Calculated properties

Q: What does r²SCAN give for the (10-10) Pt3Cu surface in R-3m, #166 (3.9-Å-thick slab)?
A: The theoretical VBM–CBM gap is 0.00 eV.